First-principles data

| formula | space group | theory | CBM effective mass [mₑ] |
|---|---|---|---|
| LiTl(BF₄)₂ | #148 | r2SCAN | 1.10 |
| K₂VW₃O₁₂ | #12 | r2SCAN+U | 1.70 |
| SrCaCdBr₆ | #163 | r2SCAN+rVV10 | 0.50 |
| ZrSnS3 | Pnma | r2SCAN+rVV10 | 0.85 |
| C₄H₁₁N₂O₆P | #4 | r2SCAN+rVV10 | 4.90 |
| chromium tantalate | #65 | r2SCAN+U | 0.78 |
| CaPaAsO₂ | #107 | r2SCAN | 0.54 |
| VSeI | #119 | r2SCAN+rVV10 | 23.00 |